Calculated properties

With a mean-field microkinetic model on r²SCAN+rVV10//rev-vdW-DF2 (worse than guessing on published processes), we obtain for thermal ALD of Ir on Ir(100) using CpIr(1,3-butadiene) and O2 (doses: 10 Pa for 2 s then 100 Pa for 10 s, with 5 s purges) (remark: this model missed its lab check; depends on steps whose barriers are unknown; the model has no sink for the precursor's carbon, so any that stays limits growth; self-limited growth, with solid IrO2 favoured) a net Ir growth per cycle (100 °C) of 1.7 atoms/nm².